Sr3Pd7Al2 intermetallic (space group R-3m) was studied in r2SCAN meta-GGA, where its energy of formation equals -0.77 eV per atom. Mg3Zn4Al2 intermetallic (space group C2/m) was studied in r2SCAN meta-GGA, where its energy of formation equals -0.04 eV per atom. Zr3Ir2PdZn3 intermetallic (space group P-62m) was studied in r2SCAN meta-GGA, where its energy of formation equals -0.73 eV per atom. Cs4CuO2RbSe (space group P4/mmm) was studied in r²SCAN+rVV10, where its energy of formation equals -1.22 eV per atom. H6NO6P2V (space group Cmc21) was studied in r²SCAN+U+rVV10, where its energy of formation equals -1.53 eV per atom. Within r2SCAN meta-GGA, CaMg4 (space group I4/m) is found to have an energy of formation of -0.01 eV per atom. Within r2SCAN meta-GGA, Ge2Pt6Si (space group P-62m) is found to have an energy of formation of -0.47 eV per atom. Mg2Ag3Zn2 intermetallic (space group C2/m) was studied in r2SCAN meta-GGA, where its energy of formation equals -0.13 eV per atom.